{"compound": "Ag2ScAlO4 (silver scandium aluminum oxide)", "space_group": "P-3m1", "method": "HSE06", "computed minimum vertical band gap [eV]": 3.796}
{"compound": "VNbS4", "space_group": "Cmmm", "method": "PBE", "DOS within ~0.2 eV of EF [states/eV per atom]": 0.698, "spin polarization near the Fermi level [%]": 26.77, "maximum local spin moment [μB]": 0.924}
{"compound": "AlVO4 (aluminum vanadium oxide)", "space_group": "I-4m2", "system": "+0.5% biaxial strain in the (100) plane", "method": "PW91", "remark": "doubtful", "electron effective mass [mₑ]": 0.43}
{"compound": "Mn-Au-Al compound Mn2AuAl", "space_group": "Pmmm", "system": "-1.5% biaxial strain in the (001) plane", "method": "r2SCAN", "DOS within ~0.2 eV of EF [states/eV per atom]": 0.613, "⟨vF⟩ [10⁵ m/s]": 3.697, "spin polarization near the Fermi level [%]": -44.88, "maximum local spin moment [μB]": 3.512}
{"compound": "Co-Pt-Ni compound CoPtNi2", "space_group": "R-3m", "method": "EAM (force field)", "bulk modulus B0 [GPa]": 183}
{"compound": "CuInOS", "space_group": "R3m", "method": "PBEsol", "computed VBM–CBM gap [eV]": 0.00}
{"compound": "Pd2InGe (palladium indium germanide)", "space_group": "Pmn2_1", "method": "PBEsol", "computed VBM–CBM gap [eV]": 0.00}
{"compound": "Ge3SSe5", "system": "sheet", "method": "LDA", "DOS within ~0.2 eV of EF [states/eV per atom]": 0.287}
{"compound": "CuAsBr4", "space_group": "C2/m", "system": "at 1.5 GPa", "method": "HSE06+D3(BJ)", "computed minimum vertical band gap [eV]": 1.540}
{"compound": "B6O", "space_group": "R-3m", "system": "+1.6% uniaxial strain along [1-100]", "method": "BLYP", "remark": "doubtful", "harmonic average of the effective mass of holes over crystal directions [mₑ]": 0.562}
{"compound": "Cu3In2AlO6 (copper indium aluminum oxide)", "space_group": "P-3m1", "system": "-1% biaxial strain in the (10-10) plane", "method": "PBEsol", "volume [A^3/atom]": 12.3}
{"compound": "Li2PbZrSe4", "space_group": "Pmm2", "system": "on the lattice of Li2PbTiSe4", "method": "PBEsol", "mean NN distance [angstrom]": 2.649, "mean bond length between the Zr site and its 6 nearest neighbours [angstrom]": 2.658}